Simulation summary

DFT (r2SCAN) gives Rb5IO6 (C2/m, No. 12) an E_form of -1.29 eV per atom.